transition-state theory on rev-vdW-DF2//r2SCAN+rVV10 gives (2,4-dimethylpentadienyl)(ethylcyclopentadienyl)ruthenium adsorbed on a full inhibitor layer of aniline (bound by aniline → C6H6N* + ½ H2; 1.9 per nm²), less one molecule per cell, on pristine Ru(0001) (simulation cell cross-section 1.57 nm²) (remark: not checked against measurements; with estimated vibrations) an Arrhenius E_des for intact molecular desorption at 250 °C of 1.19 eV, a base-10 logarithm of the rate constant for desorption of the intact molecule in s⁻¹ at 150 °C of 3.8, a base-10 logarithm of the rate constant for desorption of the intact molecule in s⁻¹ at 250 °C of 6.5 and a base-10 logarithm of the rate constant for desorption of the intact molecule in s⁻¹ at 350 °C of 8.3.
transition-state theory on optB88-vdW//r2SCAN+rVV10 predicts that H2O adsorbed on a full inhibitor layer of 3-hexyne (bound by hexyne + H* → C6H11*; 3.0 per nm²) on hydroxylated monoclinic ZrO2(-111) facet bearing 4.5 bridging OH groups per square nanometer (simulation cell cross-section 1.33 nm²) (remark: r2SCAN+rVV10 missed its lab check on layers' densities and losses) has an Arrhenius E_des for intact molecular desorption at 250 °C of 1.08 eV, a base-10 logarithm of the rate constant for desorption of the intact molecule in s⁻¹ at 150 °C of 4.0, a base-10 logarithm of the rate constant for desorption of the intact molecule in s⁻¹ at 250 °C of 6.5, a base-10 logarithm of the rate constant for desorption of the intact molecule in s⁻¹ at 350 °C of 8.1 and a base-10 logarithm of the rate constant for desorption of the intact molecule in s⁻¹ at 450 °C of 9.3.